First-principles data

orthorhombic La5Sc5Si6 [Amm2, orthorhombic]
functional: r²SCAN
Sc–Si nearest-neighbor distance: 2.76 Å
La–Si nearest-neighbor distance: 2.97 Å

monoclinic Au5Sn2Ge2 [C2/m, monoclinic]
functional: r²SCAN
Au–Ge nearest-neighbor distance: 2.61 Å
Au–Sn nearest-neighbor distance: 2.81 Å

monoclinic Al(NO3)3·6H2O [C2/c, monoclinic]
functional: r2SCAN+rVV10
H–O nearest-neighbor distance: 0.98 Å
N–O nearest-neighbor distance: 1.24 Å
Al–O nearest-neighbor distance: 1.87 Å

hexagonal Mn3VS8 [P63mc, hexagonal]
functional: r²SCAN
V–S nearest-neighbor distance: 2.31 Å
Mn–S nearest-neighbor distance: 2.33 Å

rhombohedral YRh4GaSn2 [R-3m, rhombohedral]
functional: r²SCAN
Rh–Ga nearest-neighbor distance: 2.41 Å
Rh–Sn nearest-neighbor distance: 2.64 Å
Y–Rh nearest-neighbor distance: 2.99 Å

tetragonal BaCa2Bi2O7 [I4/mmm, tetragonal]
functional: r²SCAN
Bi–O nearest-neighbor distance: 2.14 Å
Ca–O nearest-neighbor distance: 2.28 Å
Ba–O nearest-neighbor distance: 3.14 Å

tetragonal RbK2TeF [P4/mmm, tetragonal]
functional: r2SCAN+rVV10
K–F nearest-neighbor distance: 2.64 Å
Rb–F nearest-neighbor distance: 2.69 Å
Rb–Te nearest-neighbor distance: 3.73 Å

triclinic CaCu(CO3)2 [P-1, triclinic]
functional: r²SCAN
C–O nearest-neighbor distance: 1.26 Å
Cu–O nearest-neighbor distance: 1.96 Å
Ca–O nearest-neighbor distance: 2.35 Å